Calculated properties

| crystal | symmetry | case | theory | remark | surface energy [J/m²] |
|---|---|---|---|---|---|
| O1 Sc2 Zr1 | Cmmm | (100) face, 7.2 Å thin film | DFT-PBEsol | - | 1.36 |
| Bi1 Sn2 Sr2 | Cmmm | (110) face, 13.1 Å thin film | r²SCAN+SOC | doubtful: it includes the strain energy of another functional's geometry | 0.53 |
| Ba1 Ga1 Li1 P2 | C2/m | (100) face, 5.4 Å thin film | DFT (r2SCAN) | - | 0.95 |
| Ti3Se | I-4 | (100) surface, 10.1 Å film | r²SCAN+SOC | - | 1.84 |
| IrSn2 | Fm-3m | (311) surface, 5.7 Å film | PET-OMat-S (machine-learned potential) | - | 0.98 |
| Ir1 Ru5 | P-62m | (10-10) face, 8.1 Å thin film | hybrid DFT (HSE06) | doubtful: it includes the strain energy of another functional's geometry | 3.85 |
| Au6 Hf2 Ru1 | C2/m | (001) face, 18.5 Å thin film | hybrid DFT (HSE06) | doubtful: it includes the strain energy of another functional's geometry | 1.45 |
| RhPtCu4 | P4/mmm | (110) surface, 7.7 Å film | PET-MAD-S 1.6 (machine-learned potential) | - | 1.94 |